First-principles data

Q: What does RPBE on r²SCAN geometries give for an extra Cu atom in amorphous Ru37Ta37N26 (relaxed from the largest voids, mean over sites) (remark: the same calculation in r2SCAN missed its lab check; a learned potential made the glass; single hops understate the barrier to diffusion)?
A: The lowest barrier for a single hop is 1.07 eV and the E$_{sol}$ at the saddle point of the easiest hop, referenced to bulk Cu is 2.24 eV.

Task: estimate the r2SCAN result for an W atom inserted into amorphous Pd$_{78}$Cu$_6$Si$_{16}$ (relaxed from the largest voids, mean over sites) (remark: this method missed its lab check; a learned potential made the glass; single hops understate the barrier to diffusion).
Answer: lowest barrier for a single hop 0.90 eV

Q: What does RPBE on r²SCAN geometries give for an extra Cu atom in amorphous ZrB2 (relaxed from the largest voids, mean over sites) (remark: the same calculation in r2SCAN missed its lab check; a learned potential made the glass; single hops understate the barrier to diffusion)?
A: The lowest barrier for a single hop is 1.79 eV and the E$_{sol}$ at the saddle point of the easiest hop, referenced to bulk Cu is 1.96 eV.

Q: What does RPBE on r²SCAN geometries give for an extra P atom in amorphous W2N (relaxed from the largest voids, mean over sites) (remark: the same calculation in r2SCAN missed its lab check; a learned potential made the glass; some hops end in hardly any well; the glass settled further at some sites; single hops understate the barrier to diffusion)?
A: The lowest barrier for a single hop is 1.67 eV and the E$_{sol}$ at the saddle point of the easiest hop, referenced to bulk P is 1.07 eV.

Q: What does r2SCAN give for an Ir atom inserted into amorphous Ni$_{55}$W$_{45}$ (relaxed from the largest voids, mean over sites) (remark: this method missed its lab check; a learned potential made the glass; single hops understate the barrier to diffusion)?
A: The lowest barrier for a single hop is 2.25 eV.

Q: What does r2SCAN give for an Mo atom inserted into amorphous Ru$_{46}$W$_{28}$N$_{26}$ (relaxed from the largest voids, mean over sites) (remark: this method missed its lab check; a learned potential made the glass; other atoms move most in some hops; some hops don't start from their lowest state; single hops understate the barrier to diffusion)?
A: The lowest barrier for a single hop is 1.19 eV and the E$_{sol}$ at the saddle point of the easiest hop, referenced to bulk Mo is 1.46 eV.

Q: What does RPBE on r²SCAN geometries give for an extra Ru atom in amorphous Ta2N (relaxed from the largest voids, mean over sites) (remark: the same calculation in r2SCAN missed its lab check; a learned potential made the glass; other atoms move most in some hops; the glass settled further at some sites; single hops understate the barrier to diffusion)?
A: The lowest barrier for a single hop is 1.44 eV and the E$_{sol}$ at the saddle point of the easiest hop, referenced to bulk Ru is 1.60 eV.

Q: What does RPBE on r²SCAN geometries give for an extra Ag atom in amorphous TaC (relaxed from the largest voids, mean over sites) (remark: the same calculation in r2SCAN missed its lab check; a learned potential made the glass; other atoms move most in some hops; the glass settled further at some sites; some hops don't start from their lowest state; single hops understate the barrier to diffusion)?
A: The lowest barrier for a single hop is 1.56 eV and the E$_{sol}$ at the saddle point of the easiest hop, referenced to bulk Ag is 2.61 eV.

Q: What does RPBE on r²SCAN geometries give for an Mg atom inserted into amorphous TaN (relaxed from the largest voids, mean over sites) (remark: the same calculation in r2SCAN missed its lab check; a learned potential made the glass; the glass settled further at some sites; some hops end in hardly any well; single hops understate the barrier to diffusion)?
A: The lowest barrier for a single hop is 1.59 eV and the E$_{sol}$ at the saddle point of the easiest hop, referenced to bulk Mg is 2.06 eV.

Q: What does r2SCAN give for an Ru atom inserted into amorphous Cu$_{50}$Ta$_{50}$ (relaxed from the largest voids, mean over sites) (remark: this method missed its lab check; a learned potential made the glass; other atoms move most in some hops; single hops understate the barrier to diffusion)?
A: The lowest barrier for a single hop is 1.07 eV.

Q: What does r2SCAN give for an extra Al atom in amorphous Ru50Ta50 (relaxed from the largest voids, mean over sites) (remark: this method missed its lab check; a learned potential made the glass; single hops understate the barrier to diffusion)?
A: The lowest barrier for a single hop is 1.37 eV.

Task: estimate the PBEsol on r²SCAN geometries result for an Cu atom inserted into amorphous TiN (relaxed from the largest voids, mean over sites) (remark: the same calculation in r2SCAN missed its lab check; a learned potential made the glass; the glass settled further at some sites; single hops understate the barrier to diffusion).
Answer: lowest barrier for a single hop 1.28 eV and E$_{sol}$ at the saddle point of the easiest hop, referenced to bulk Cu 2.24 eV

Q: What does PBEsol on r²SCAN geometries give for an Ir atom inserted into amorphous Ti$_{37}$Al$_{27}$C$_{36}$ (relaxed from the largest voids, mean over sites) (remark: the same calculation in r2SCAN missed its lab check; a learned potential made the glass; single hops understate the barrier to diffusion)?
A: The lowest barrier for a single hop is 0.90 eV and the E$_{sol}$ at the saddle point of the easiest hop, referenced to bulk Ir is -0.52 eV.

Q: What does PBEsol on r²SCAN geometries give for an extra Ir atom in amorphous Ta40W35Si25 (relaxed from the largest voids, mean over sites) (remark: the same calculation in r2SCAN missed its lab check; a learned potential made the glass; other atoms move most in some hops; the glass settled further at some sites; single hops understate the barrier to diffusion)?
A: The lowest barrier for a single hop is 1.26 eV and the E$_{sol}$ at the saddle point of the easiest hop, referenced to bulk Ir is 0.88 eV.

Task: estimate the r2SCAN result for an extra W atom in amorphous WSi2 (relaxed from the largest voids, mean over sites) (remark: this method missed its lab check; a learned potential made the glass; the glass settled further at some sites; single hops understate the barrier to diffusion).
Answer: lowest barrier for a single hop 1.26 eV and E$_{sol}$ at the saddle point of the easiest hop, referenced to bulk W 1.45 eV

Q: What does r2SCAN give for an extra Nb atom in amorphous Ti42C17N41 (relaxed from the largest voids, mean over sites) (remark: this method missed its lab check; a learned potential made the glass; single hops understate the barrier to diffusion)?
A: The lowest barrier for a single hop is 1.54 eV and the E$_{sol}$ at the saddle point of the easiest hop, referenced to bulk Nb is 0.60 eV.